crystal  system  functional  remark  result
substrate-free Hf₀.₅Zr₀.₅O₂ film 8 cation layers thick, cut parallel to the (112) plane of the tetragonal P42/nmc crystal  indexed on a 3.6 × 3.6 × 5.2 Å cell, Hf and Zr in alternate planes, with 4 H2O taken up on each face per 37 Å² cell  r²SCAN+rVV10  not checked against measurements; it may have no barrier to the lower form; sensitive to the arrangement of H; only metastable; the k-mesh can miss a band edge  E_vac − E_VBM averaged over both surfaces 6.30 eV; EA (average of both surfaces) 1.37 eV; computed electronic band gap (counting any surface states) 4.93 eV
substrate-free ultrathin HfO₂ film (polar orthorhombic Pmn21 parent phase, (100) orientation, 5 cation layers)  indexed on a 3.4 × 5.1 × 3.8 Å cell, bare  HSE06 on r²SCAN+rVV10 geometries  this method missed its lab check; the k-mesh can miss a band edge  ionisation energy from the bulk band edge (mean of both faces) 6.29 eV
free-standing (100) slab of monoclinic (P21/c) ZrO₂ with 6 cation layers  at -1.5% biaxial strain, bare  r²SCAN+rVV10  not checked against measurements; the k-mesh can miss a band edge  E_vac − E_VBM averaged over both surfaces 7.53 eV; EA (average of both surfaces) 3.44 eV; computed electronic band gap (counting any surface states) 4.09 eV